HSE06 predicts that HfSnO4 (001) (space group P2/c) (10.5-Å-thick slab) has an average nearest-neighbor distance ⟨dNN⟩ of 2.001 angstrom, a z_max − z_min of the slab's atomic positions of 9.519 angstrom and a smallest interatomic separation of 1.937 angstrom.
r2SCAN gives Ti3Pd4In2 (10-10) (space group P-3m1) (7.7-Å-thick slab) an average nearest-neighbor distance ⟨dNN⟩ of 2.684 angstrom, a z_max − z_min of the slab's atomic positions of 6.285 angstrom and a smallest interatomic separation of 2.640 angstrom.
r2SCAN predicts that the (11-20) surface of Ru4RhNi (space group P3m1) (6.7 Å film) has an average nearest-neighbor distance ⟨dNN⟩ of 2.508 angstrom, a z_max − z_min of the slab's atomic positions of 5.254 angstrom and a smallest interatomic separation of 2.356 angstrom.
r2SCAN predicts that LaZnSi (11-20) (space group P6_3/mmc) (4.2-Å-thick slab) has an average nearest-neighbor distance ⟨dNN⟩ of 2.621 angstrom, a z_max − z_min of the slab's atomic positions of 2.300 angstrom and a smallest interatomic separation of 2.363 angstrom.
r2SCAN gives the (110) surface of Ba8Pt3Pd2 (space group C2/m) (7.6 Å film) an average nearest-neighbor distance ⟨dNN⟩ of 3.038 angstrom, a z_max − z_min of the slab's atomic positions of 5.687 angstrom and a smallest interatomic separation of 2.975 angstrom.
PBEsol gives PrZnSbO (101) (space group P4/nmm) (3.7-Å-thick slab) an average nearest-neighbor distance ⟨dNN⟩ of 2.374 angstrom, a z_max − z_min of the slab's atomic positions of 2.813 angstrom and a smallest interatomic separation of 2.169 angstrom.
PBEsol predicts that a (11-20) film of SrNiSi2 (about 10 Å thick (on the ordered crystal's own axes), with Pt for the outermost Ni) has an average nearest-neighbor distance ⟨dNN⟩ of 2.522 angstrom, a separation of the outermost nuclei along the surface normal of 8.422 angstrom and a distance from a substituent to the closest unsubstituted atom of the slab of 2.375 angstrom.
r2SCAN predicts that Ti5RhSb2 (101) (space group I4/mcm) (6.9-Å-thick slab) has an average nearest-neighbor distance ⟨dNN⟩ of 2.591 angstrom, a z_max − z_min of the slab's atomic positions of 5.771 angstrom and a smallest interatomic separation of 2.346 angstrom.
r2SCAN+rVV10 gives a sheet of Ge2SeTe (space group Pmc21) (1 layer) an average nearest-neighbor distance ⟨dNN⟩ of 2.590 angstrom, a separation of the outermost nuclei along the surface normal of 2.708 angstrom, a lattice parameter a of 4.024 angstrom and a unit-cell edge length b of 4.444 angstrom.
r2SCAN gives PbNbF6 (001) (space group Fm-3m) (8.8-Å-thick slab) an average nearest-neighbor distance ⟨dNN⟩ of 2.007 angstrom, a z_max − z_min of the slab's atomic positions of 7.790 angstrom and a smallest interatomic separation of 1.863 angstrom.
PBEsol gives KBr3 (010) (space group P-1) (12.3-Å-thick slab) an average nearest-neighbor distance ⟨dNN⟩ of 2.747 angstrom, a z_max − z_min of the slab's atomic positions of 10.00 angstrom and a smallest interatomic separation of 2.574 angstrom.
r2SCAN+D3(BJ) predicts that an ultrathin sheet of TaPtSe3Te (space group Cm) (4-layer) has an average nearest-neighbor distance ⟨dNN⟩ of 2.543 angstrom, a separation of the outermost nuclei along the surface normal of 22.47 angstrom and a mean interlayer d-spacing of 6.320 angstrom.
r2SCAN predicts that Ti2V2Mn (110) (space group I4/mmm) (8.5-Å-thick slab) has an average nearest-neighbor distance ⟨dNN⟩ of 2.419 angstrom, a z_max − z_min of the slab's atomic positions of 6.238 angstrom and a smallest interatomic separation of 2.367 angstrom.
PBEsol predicts that a slab cut parallel to the (111) plane of Fr2WBr6 (~12 Å thick, indexed on the ordered crystal's axes, outermost Br replaced by I) has an average nearest-neighbor distance ⟨dNN⟩ of 2.855 angstrom, a separation of the outermost nuclei along the surface normal of 9.540 angstrom and a distance from a substituent to the closest unsubstituted atom of the slab of 2.698 angstrom.
r2SCAN gives the (100) surface of Hf4Se (space group I-42d) (8.2 Å film) an average nearest-neighbor distance ⟨dNN⟩ of 2.940 angstrom, a z_max − z_min of the slab's atomic positions of 6.131 angstrom and a smallest interatomic separation of 2.915 angstrom.
r2SCAN+D3(BJ) predicts that an ultrathin sheet of ZrBrCl (space group R3m) (2-layer) has an average nearest-neighbor distance ⟨dNN⟩ of 2.654 angstrom, a separation of the outermost nuclei along the surface normal of 10.22 angstrom and a mean interlayer d-spacing of 6.685 angstrom.